Q: What does SOGGA give for a substitutional hafnium impurity at the tungsten site (Hf_{W}) (next to 8 W) in tetragonal Mo2 Nb1 W3 (space group P4/mmm) (1 in 12) (remark: doubtful: it includes the strain energy of another functional's geometry)?
A: The substitution energy is -0.05 eV.

Q: What does HSE06 give for orthorhombic Y1 Zn6 Zr5(001) (space group Immm) (14.1 Å film)?
A: The calculated band gap is 0.00 eV.

Task: estimate the PBEsol result for tetragonal Ag8 Rh1(100) (space group I4/mmm) (8.5 Å film) (remark: doubtful).
Answer: electronic DOS in a window of about ±0.2 eV centered on the Fermi energy 0.307 states/eV per atom

Q: What does r²SCAN+SOC give for tetragonal Bi1 Mg2 Pd1 (space group P4/mmm) (remark: doubtful)?
A: The mean magnitude of the group velocity on the Fermi surface is 7.388 10⁵ m/s.

Task: estimate the r²SCAN+rVV10 result for a substitutional tantalum impurity at the molybdenum site (Ta_{Mo}) (site 1 of 2) in tetragonal ordered NbW0.25Mo0.75 (space group P4/mmm) (1 in 12).
Answer: substitution energy 0.29 eV

Q: What does r2SCAN give for a substitutional chromium impurity at the gallium site (Cr_{Ga}) in InGaO3 II (1 in 6)?
A: The lattice constant a is 3.327 Å, the c is 12.03 Å, the mean distance between the dopant and its 5 nearest neighbours is 1.950 Å and the relative variation of the volume per atom is 0.284 %.

Q: What does HSE12s give for a substitutional ruthenium impurity at the titanium site (Ru_{Ti}) in perovskite YTiO3 (1 in 8)?
A: The calculated highest occupied to lowest unoccupied eigenvalue gap is 1.383 eV, the net spin magnetisation per cell is 6 μB and the largest atomic spin magnetic moment is 0.754 μB.

Task: estimate the r2SCAN result for monoclinic Cd1 Pb1 Sn2 Te4(010) (space group C2/m) (6.6 Å film) (remark: doubtful: the gap is so narrow that the bands may be crossed or inverted).
Answer: calculated band gap 0.12 eV

Task: estimate the PBEsol result for monoclinic Cd1 Cl2 O1 Pb1 (space group P21/c).
Answer: GH 12.52 GPa, modulus of elasticity (Hill average) 32.70 GPa, polycrystalline Poisson's ratio ν (Hill average) 0.306, longitudinal sound speed in the polycrystalline material 2.720 km s⁻¹ and vt (polycrystal) 1.439 km s⁻¹

Task: estimate the HSE06 result for the (010) surface of CaWO4 (space group P2/c) (17.3 Å film).
Answer: electron affinity (EA) 2.81 eV

Task: estimate the PBEsol result for a neutral silicon vacancy defect (Vac_{Si}) (next to 4 Mo, 2 Si and 4 Ta) in monoclinic Mo2 Si3 Ta2 W1 (space group C2/c) (32-atom cell).
Answer: electronic DOS in a window of about ±0.4 eV centered on the Fermi energy 0.545 states/eV per atom

Task: estimate the r2SCAN result for the (110) surface of CuBi3O6 (space group P2/m) (9.5 Å film).
Answer: surface formation energy 0.47 J/m^2